DFT results

| formula | space group | theory | result |
|---|---|---|---|
| Rh3Hf2Sc | P4/mmm, No. 123 | DFT-r2SCAN | density of states at the Fermi level 0.80 per eV per atom |
| VCe3Rb4S8 | R-3m, No. 166 | r2SCAN+rVV10 | net magnetization 0.31 μB/atom |
| PaYSe4 | C2/m, No. 12 | r2SCAN+rVV10 | in-plane me* 4.3 mₑ; density-of-states mass of conduction electrons 11 mₑ; conduction-band effective DOS at room temperature 8.7e+20 cm^-3; energy separation to the next conduction band 0.00 eV; hole mass 0.67 mₑ; mh* (∥ layers) 0.60 mₑ |
| TbCsP4O12 | P21, No. 4 | DFT-r2SCAN | stiffness matrix element C46 4.7 GPa |
| In3HgIr | Pm-3m, No. 221 | DFT-r2SCAN | ε1 at 633 nm 19; imaginary permittivity ε″ at 633 nm 12 |
| MnP3O9 | P212121, No. 19 | DFT-HSE06 | calculated band gap Eg 3.62 eV |
| Rh2MnY | Fm-3m, No. 225 | r2SCAN + SOC | m_orb(Mn) for M ∥ a 0.008 μB; m_orb(Rh) for M ∥ a 0.021 μB |
| Sn4RhSc | I4/mcm, No. 140 | DFT-r2SCAN | average interband ε₂ between 800 and 2500 nm 47 |